Calculated properties

SevenNet-l3i5 (machine-learned potential) gives SrCaSi (P4/nmm, no. 129) a bulk modulus of 34 GPa. PET-OMAD-S (machine-learned potential) predicts that Al₆P₂As₃Sb (Pmm2, no. 25) has a bulk modulus of 68 GPa. SevenNet-0+D3(BJ) (machine-learned potential) gives KRbAl₂As₂O (P-1, no. 2) a bulk modulus of 26 GPa. PET-OMAD-S (machine-learned potential) predicts that Hg2Al5In3Sb8Te2 (Pm) has a bulk modulus of 45 GPa.